Q: What does r²SCAN on HSE06 geometries give for Al on Hf's site next to Ga on Hf's site in HfZrO4 (Pc) (polar orthorhombic phase, Hf and Zr in alternate (001) planes, charge -1, spin 1/2, about C1 symmetry, nucleus: Zr with 7 O at 2.05 to 2.34 Å, 3.5 Å from the atom with the most spin) (remark: this charge is never the stable one; the isotropic part lacks core polarization; in a test radical the isotropic part was over 25% off the all-electron value)?
A: The axial hyperfine parameter b of ⁹¹Zr (defined by A∥ = a + 2b) is -0.40 MHz.

Task: estimate the PBEsol on HSE06 geometries result for the Sc-Y pair (Sc_Zr–Y_Zr) in m-ZrO2 (charge -1, spin 1/2, about C1 symmetry, nucleus: Zr with 7 O at 2.06 to 2.29 Å, 4.88 Å from the atom with the most spin) (remark: this charge is never the stable one; the isotropic part lacks core polarization).
Answer: axial hyperfine parameter b of ⁹¹Zr (defined by A∥ = a + 2b) -0.67 MHz